Simulation summary

1. Ag3UO4 in I4/mmm: HSE06 volume 15.0 Å³ per atom